First-principles data

According to r2SCAN with HSE06's shift, amorphous Sn$_{0.49}$Ga$_{0.29}$In$_{0.22}$O$_{1.75}$ (remark: a learned potential made the glass) has a refractive index at 633 nm of 2.054.
At the r2SCAN with HSE06's shift level, amorphous Hf$_{0.45}$Ti$_{0.3}$Al$_{0.25}$O$_{1.875}$ (remark: a learned potential made the glass) shows a calculated Tauc gap of 4.38 eV and a refractive index at 633 nm of 2.086.
At the r2SCAN meta-GGA level, amorphous Ta$_{0.58}$Al$_{0.26}$Y$_{0.16}$O$_{2.08}$ (remark: a learned potential made the glass) shows a static dielectric constant of 14.2.
According to HSE06 hybrid DFT, amorphous Ge$_{0.22}$Te$_{0.335}$Se$_{0.445}$ (remark: a learned potential made the glass) has a calculated gap without tail states of 1.83 eV.